r2SCAN-D4//ωB97X-D3(BJ) gives the gas-phase dissociative ionization e⁻ + AlMe2(iPr-amd) → AlMe(iPr-amd)⁺ + CH3 + 2 e⁻ (iPr-amd: N,N'-diisopropylacetamidinato) (remark: not checked against measurements) a thermochemical threshold at 0 K of 8.30 eV.
r2SCAN-D4//ωB97X-D3(BJ) gives the gas-phase dissociative ionization e⁻ + CoCp(C2Me2) → Co(C2Me2) + Cp⁺ + 2 e⁻ (C2Me2: 2-butyne) (remark: not checked against measurements; a ground state's spin is unsure) a thermochemical threshold at 0 K of 12.33 eV.
ωB97M-V//ωB97X-D3(BJ) predicts that the gas-phase ion-pair formation e⁻ + TeCl(NEt2) → Te(NEt2)⁺ + Cl⁻ + e⁻ (remark: not checked against measurements; a ground state's spin is unsure; spin-contaminated) has a thermochemical threshold at 0 K of 6.48 eV.
B2GP-PLYP-D3(BJ)//ωB97X-D3(BJ) gives the gas-phase dissociative ionization e⁻ + CrO2(OH)(OiPr) → CrO2(OH) + OiPr⁺ (rearranged) + 2 e⁻ (remark: not checked against measurements; the double hybrid and the other functionals disagree; spin-contaminated) a thermochemical threshold at 0 K of 11.67 eV.
ωB97M-V//ωB97X-D3(BJ) predicts that the gas-phase dissociative ionization e⁻ + Hf(OMe)3(SMe) → Hf(OMe)3 + SMe⁺ (rearranged) + 2 e⁻ (remark: not checked against measurements) has a thermochemical threshold at 0 K of 11.75 eV.
B2GP-PLYP-D3(BJ)//ωB97X-D3(BJ) predicts that the gas-phase ion-pair formation e⁻ + Y(OH)(OiPr)2 → Y(OiPr)2⁺ + OH⁻ + e⁻ (remark: not checked against measurements) has a thermochemical threshold at 0 K of 8.81 eV.
CCSD(T)//ωB97X-D3(BJ) gives the gas-phase ion-pair formation e⁻ + WCp2H2 → WCpH2⁺ + Cp⁻ + e⁻ (remark: not checked against measurements; some of this molecule's thresholds have a large triples correction) a thermochemical threshold at 0 K of 10.66 eV.
ωB97M-V//ωB97X-D3(BJ) predicts that the gas-phase dissociative electron attachment e⁻ + MnCp(CO)2(OH2) → Mn(CO)2(OH2) + Cp⁻ (remark: not checked against measurements; the double hybrid and the other functionals disagree; spin-contaminated) has a thermochemical threshold at 0 K of 2.04 eV.